Simulation summary

r²SCAN gives the O vacancy neighboring a substitutional C impurity at the O site in α-alumina (space group R-3c, #167) (in the most stable geometry along its diffusion pathway) (remark: a rival form or path lies close; not checked against measurements) a minimum eigenvalue of the elastic dipole tensor P(q = -2), electron chemical potential at the VBM (positive for a defect that expands the host) of 4.3 eV, a median eigenvalue of Pij for q = -2 and EF = Ev (positive = lattice expansion) of 21.2 eV and a largest principal elastic dipole component, q = -2, Fermi level referenced to and set at the VBM (positive sign for lattice dilation) of 23.6 eV. HSE06 predicts that a substitutional N impurity at the O site in monoclinic hafnium oxide (most stable configuration of each charge state) (remark: the supercell may bias an open shell's anisotropy; not checked against measurements) has a minimum eigenvalue of the elastic dipole tensor P(q = +4), electron chemical potential at the VBM (positive for a defect that expands the host) of 2.7 eV, a median eigenvalue of Pij for q = +4 and EF = Ev (positive = lattice expansion) of 13.3 eV and a largest principal elastic dipole component, q = +4, Fermi level referenced to and set at the VBM (positive sign for lattice dilation) of 19.3 eV. HSEsol predicts that interstitial H neighboring interstitial H in magnesium oxide (most stable configuration of each charge state) (remark: not checked against measurements) has an algebraically smallest eigenvalue of Pij, the elastic dipole tensor, in the 0 charge state (positive if the crystal expands) of 11.5 eV, an intermediate eigenvalue of the elastic dipole tensor in charge state 0 (positive for lattice expansion) of 11.5 eV and a maximum eigenvalue of the elastic dipole tensor Pij for q = 0 (positive = expansive) of 18.4 eV. DD-r2SCAN predicts that a substitutional Re impurity at the Ga site in gallium nitride (most stable configuration of each charge state) (remark: not checked against measurements) has a minimum eigenvalue of the elastic dipole tensor P(q = +2), electron chemical potential at the VBM (positive for a defect that expands the host) of 1.6 eV, a median eigenvalue of Pij for q = +2 and EF = Ev (positive = lattice expansion) of 10.0 eV and a largest principal elastic dipole component, q = +2, Fermi level referenced to and set at the VBM (positive sign for lattice dilation) of 10.0 eV. HSE06 gives interstitial H neighboring substitutional Ga in silicon (most stable configuration of each charge state) an algebraically smallest eigenvalue of Pij, the elastic dipole tensor, in the 0 charge state (positive if the crystal expands) of 5.9 eV, an intermediate eigenvalue of the elastic dipole tensor in charge state 0 (positive for lattice expansion) of 6.5 eV and a maximum eigenvalue of the elastic dipole tensor Pij for q = 0 (positive = expansive) of 9.1 eV. HSE06 predicts that Si on Al's site next to interstitial N in wurtzite AlN (space group P63mc) (in its lowest form at each charge) (remark: the pair may not be bound; not checked against measurements) has a minimum eigenvalue of the elastic dipole tensor P(q = +2), electron chemical potential at the VBM (positive for a defect that expands the host) of 2.0 eV, a median eigenvalue of Pij for q = +2 and EF = Ev (positive = lattice expansion) of 11.3 eV and a largest principal elastic dipole component, q = +2, Fermi level referenced to and set at the VBM (positive sign for lattice dilation) of 21.5 eV. DD-r2SCAN gives Zn on C's site in C (space group Fd-3m) (in its lowest form at each charge) a minimum eigenvalue of the elastic dipole tensor P(q = -1), electron chemical potential at the VBM (positive for a defect that expands the host) of 21.7 eV, a median eigenvalue of Pij for q = -1 and EF = Ev (positive = lattice expansion) of 34.0 eV and a largest principal elastic dipole component, q = -1, Fermi level referenced to and set at the VBM (positive sign for lattice dilation) of 34.0 eV. HSE06 predicts that a substitutional O impurity at the N site neighboring a substitutional C impurity at the N site in zinc blende boron nitride (most stable configuration of each charge state) (remark: not checked against measurements) has an algebraically smallest eigenvalue of Pij, the elastic dipole tensor, in the 0 charge state (positive if the crystal expands) of 4.9 eV, an intermediate eigenvalue of the elastic dipole tensor in charge state 0 (positive for lattice expansion) of 5.1 eV and a maximum eigenvalue of the elastic dipole tensor Pij for q = 0 (positive = expansive) of 6.7 eV. DD-r2SCAN predicts that interstitial O neighboring a substitutional As impurity at the Si site in 4H-silicon carbide (most stable configuration of each charge state) (remark: not checked against measurements) has a minimum eigenvalue of the elastic dipole tensor P(q = +1), electron chemical potential at the VBM (positive for a defect that expands the host) of 6.8 eV, a median eigenvalue of Pij for q = +1 and EF = Ev (positive = lattice expansion) of 12.3 eV and a largest principal elastic dipole component, q = +1, Fermi level referenced to and set at the VBM (positive sign for lattice dilation) of 32.6 eV. r²SCAN predicts that O on P's site in zinc-blende GaP (space group F-43m) (in its lowest form at each charge) (remark: not checked against measurements) has a minimum eigenvalue of the elastic dipole tensor P(q = +1), electron chemical potential at the VBM (positive for a defect that expands the host) of -8.5 eV, a median eigenvalue of Pij for q = +1 and EF = Ev (positive = lattice expansion) of -8.5 eV and a largest principal elastic dipole component, q = +1, Fermi level referenced to and set at the VBM (positive sign for lattice dilation) of 0.5 eV. PBEsol predicts that a substitutional Be impurity at the Al site in L12 scandium trialuminide (remark: not checked against measurements) has a lowest principal value of the force dipole tensor (positive when it dilates the crystal) of -3.3 eV, a middle principal value of the elastic dipole tensor Pij (positive = expands the crystal) of -3.3 eV and a largest eigenvalue of the defect force-dipole tensor (positive when the defect expands the lattice) of -3.2 eV. HSE06 predicts that the O vacancy in hafnium silicate (space group I4₁/amd, #141) (most stable configuration of each charge state) (remark: not checked against measurements) has a minimum eigenvalue of the elastic dipole tensor P(q = +2), electron chemical potential at the VBM (positive for a defect that expands the host) of -5.1 eV, a median eigenvalue of Pij for q = +2 and EF = Ev (positive = lattice expansion) of 2.4 eV and a largest principal elastic dipole component, q = +2, Fermi level referenced to and set at the VBM (positive sign for lattice dilation) of 12.5 eV. r²SCAN predicts that Mn on Ga's site in beta-Ga2O3 (space group C2/m) (in its lowest form at each charge) (remark: the supercell may bias an open shell's anisotropy; not checked against measurements) has a minimum eigenvalue of the elastic dipole tensor P(q = -1), electron chemical potential at the VBM (positive for a defect that expands the host) of 7.0 eV, a median eigenvalue of Pij for q = -1 and EF = Ev (positive = lattice expansion) of 7.8 eV and a largest principal elastic dipole component, q = -1, Fermi level referenced to and set at the VBM (positive sign for lattice dilation) of 8.9 eV. HSE06 gives a substitutional Cu impurity at the Hf site in ordered Hf₀.₅Zr₀.₅O₂ (space group Pc, #7) (ordered alloy, lowest-energy configuration for each charge state) (remark: the supercell may bias an open shell's anisotropy; not checked against measurements) a minimum eigenvalue of the elastic dipole tensor P(q = -1), electron chemical potential at the VBM (positive for a defect that expands the host) of -5.3 eV, a median eigenvalue of Pij for q = -1 and EF = Ev (positive = lattice expansion) of -2.8 eV and a largest principal elastic dipole component, q = -1, Fermi level referenced to and set at the VBM (positive sign for lattice dilation) of 3.1 eV. PBEsol gives interstitial Li in low quartz (silica) (in the most stable geometry along its diffusion pathway) (remark: not checked against measurements) a minimum eigenvalue of the elastic dipole tensor P(q = +1), electron chemical potential at the VBM (positive for a defect that expands the host) of 0.0 eV, a median eigenvalue of Pij for q = +1 and EF = Ev (positive = lattice expansion) of 0.8 eV and a largest principal elastic dipole component, q = +1, Fermi level referenced to and set at the VBM (positive sign for lattice dilation) of 1.9 eV. r²SCAN predicts that B on Si's site in β-Si3N4 (space group P63/m) (in its lowest form at each charge) (remark: the supercell may bias an open shell's anisotropy; not checked against measurements) has an algebraically smallest eigenvalue of Pij, the elastic dipole tensor, in the 0 charge state (positive if the crystal expands) of -15.4 eV, an intermediate eigenvalue of the elastic dipole tensor in charge state 0 (positive for lattice expansion) of -8.8 eV and a maximum eigenvalue of the elastic dipole tensor Pij for q = 0 (positive = expansive) of -7.5 eV.